First-principles data

r2SCAN+rVV10 gives a 6-atom Ru cluster on the bare ZrN(100) surface (lowest form found, unreacted with the surface) (remark: this method missed its lab check) an average adatom–adatom binding energy per atom of the cluster, isolated-adatom reference (positive = attractive) of 0.67 eV, an E_detach (one atom to an isolated adatom) of 0.47 eV, an E_form per atom (vs. bulk metal) of 1.47 eV, a per-atom atomization energy of the supported cluster, to free atoms and the bare surface of 5.20 eV, a fragmentation energy into adsorbed clusters of 4 and 2 atoms of 1.42 eV and a fragmentation energy into adsorbed clusters of 3 and 3 atoms of 1.21 eV. DFT (PBEsol) predicts that substitutional Mo in diamond cubic Si (neutral, 2 unpaired electrons) (remark: from a small supercell, whose images affect the defect strongly) has a shortest Mo–Si distance around Mo (×4) of 2.42 angstrom and a Mo–Si bond-stretching force constant (4 nearest Si neighbours) of 9.3 eV/Å². harmonic transition-state theory on optB88-vdW//rev-vdW-DF2 gives the reaction H2* → 2 H* on Si-terminated Mo3Si(110) (remark: the same calculation in rev-vdW-DF2 missed its lab check on barriers) a log10 of the forward rate coefficient in s⁻¹ at 200 °C of 9.9, a log10 of the forward rate coefficient in s⁻¹ at 300 °C of 10.4, a log10 of the forward rate coefficient in s⁻¹ at 400 °C of 10.7, a log10 of the backward rate constant in site⁻¹ s⁻¹ at 300 °C and unit coverages of 13.1 and a log10 of the reactive sticking probability at 300 °C of -2.3. rev-vdW-DF2 gives the step H2* + Cl* → HCl* + H* on the (110) facet of W (remark: not checked against measurements) a ΔE_rxn (species adsorbed separately) of 1.35 eV. optB88-vdW//rev-vdW-DF2 gives Ta adatom formation via Ta((CH3)3CN)* → Ta* + (CH3)3CN* on the Si-terminated (10-12) face of TaSi2 (remark: this method puts whole depositions too far uphill) a ΔE_rxn (species adsorbed separately) of 0.66 eV. rev-vdW-DF2 gives CH3CHC on Ir(111) a q_ads (Bader) of -0.27 e, a ΔΦ upon adsorption (1 adsorbate per 1.03 nm²) of -0.59 eV and a highest harmonic wavenumber of the adsorbate of 3017 cm^-1. r2SCAN meta-GGA predicts that an O vacancy with extra NH, near the a-HfO2/a-InGaZn4O7 interface (0.6 Å into the amorphous InGaZn4O7 from interface 1) (remark: one site in one model; a metastable level in HSE06; the glass itself may hold the carrier; the same calculation in HSE06 missed its lab check) has a (+1/0) charge transition level above the a-InGaZn4O7 VBM of 0.03 eV. ωB97M-V//ωB97X-D3(BJ) predicts that the gas-phase ion-pair formation e⁻ + InMe2(OSiH3) → InMe2⁺ + SiH3O⁻ + e⁻ (remark: not checked against measurements) has a thermodynamic energy threshold E_thr at 0 K of 6.93 eV. r2SCAN+rVV10 gives a Hf atom (bonded to 4 N) of gaseous tetrakis(dimethylamido)hafnium (Hf(NMe2)4) (isolated molecule) a d(Hf–N) of 2.03 angstrom. DFT (PBEsol) predicts that LuNiAl4 (Cmcm, no. 63) (r2SCAN structure, axes a < c < b) has a ρ₀λ product along a (constant mean free path approximation) of 11.8 ×10⁻¹⁶ Ω m², a ρ₀λ product along b (constant mean free path approximation) of 35.5 ×10⁻¹⁶ Ω m², a ρ₀λ product along c (constant mean free path approximation) of 14.6 ×10⁻¹⁶ Ω m² and a resistivity times electron mean free path (same λ for all states, from the directional mean of the conductivity) of 16.5 ×10⁻¹⁶ Ω m². rev-vdW-DF2 predicts that C5H4Et adsorbed on Ru(10-15) (1.69 nm² cell) has a work function for an areal density of 2.4 adsorbates per nm² of 3.58 eV, a mean net charge per adsorbate from Bader analysis, coverage 2.4 per nm² of -0.41 e, a work function for an areal density of 3.0 adsorbates per nm² of 3.76 eV, a mean net charge per adsorbate from Bader analysis, coverage 3.0 per nm² of -0.37 e, a work function for an areal density of 4.1 adsorbates per nm² of 3.72 eV and a mean net charge per adsorbate from Bader analysis, coverage 4.1 per nm² of -0.41 e. ωB97M-V//ωB97X-D3(BJ) gives gaseous Rh(hfac)(CO)2⁺ (cation of: dicarbonyl(hexafluoroacetylacetonato)rhodium) a lowest-energy spin multiplicity of 2. CCSD(T)//ωB97X-D3(BJ) gives gaseous PtO(OH) (name: hydroxooxoplatinum) (remark: not checked against measurements) a vertical detachment energy of the anion of 2.95 eV. HSE06 hybrid DFT predicts that the N_O defect in melt-quenched amorphous InGaZnO4 (quench rate: 3 K/ps) (mean over 3 sites with 3 In + 1 Zn around the defect's anion, Fermi level at the conduction band minimum, against ½N2 and ½O2) (remark: a learned potential made the glass; not checked against measurements, and a related check on crystals missed) has a formation energy at charge -1 of 4.12 eV. PBE0-D3(BJ)/SMD//B3LYP-D4 with no outer waters gives the aqueous conversion of [TiO(C3H2O4)(OH)2]²⁻ (distorted square pyramidal, singlet, ligand bound by 2 carboxyl O) to [Ti(C3H2O4)(OH)4]²⁻ (trigonal bipyramidal, singlet, ligand bound by 1 carboxyl O) (balanced by liquid water; ligand, in any protonation state: malonate) (remark: not checked against measurements) a standard Gibbs energy change at 25 °C of 20.0 kJ mol⁻¹. RPBE//rev-vdW-DF2 gives the reaction Mo(C6H6)2* → Mo(cyclo[CCHCHCHCHCH])(C6H6)* + H* on Mo(110) precovered with 11.4 O per nm² (1.75 nm² cell) (remark: the layer rearranges into a higher form than its reference, and a lower one may exist; the layer has a lower arrangement that the search missed; the barrier may be too high, as the path starts above the reactants' lowest state) a reverse Ea relative to isolated adsorbed products of 1.52 eV.